Simulation summary

orthorhombic cesium hydride (Cmcm, #63) by the Bethe-Salpeter equation (on r2SCAN's bands) → binding energy of the lowest singlet exciton by the Bethe-Salpeter equation 0.527 eV, height of the first bright exciton above the lowest singlet 24 meV, total oscillator strength of the first bright exciton 1.49 per nm³, best-polarised oscillator strength of the first bright exciton 4.5 per nm³, height of the lowest singlet exciton above the lowest triplet 218.4 meV
rhombohedral PtCu2Au7AlO2 (R3m, #160) by r2SCAN+rVV10 → formation energy -0.7 eV per atom
tetragonal Ni4P (P-421c, #114) by r²SCAN → root-mean-square Fermi velocity 2.08 10⁵ m/s
SrIn2O4 (Pnma) by r²SCAN → net magnetic moment 0.0 μB per atom
orthorhombic RbLa2CuTe2S2 (Cmcm, #63) by r²SCAN → density 4.98 g/cm³, cohesive energy 4.58 eV/atom
tetragonal Ca3ZrN4 (I4/mmm, #139) by r2SCAN+rVV10 → formation energy -1.1 eV per atom
tetragonal BaRu2Sb2 (I4/mmm, #139) by isotropic Eliashberg theory in PBEsol → superconducting temperature by isotropic Eliashberg theory 0.0 K
InTi4N3 (R-3m) by r²SCAN → spin polarisation of the current, negative for the minority spin 2 %, lowest plasma frequency of any direction 1.72 eV, highest plasma frequency of any direction 2.29 eV, resistivity times mean free path 25.2 10⁻¹⁶ Ω m², resistivity times mean free path, along the best axis 21.0 10⁻¹⁶ Ω m², resistivity times mean free path, along the worst axis 42.0 10⁻¹⁶ Ω m²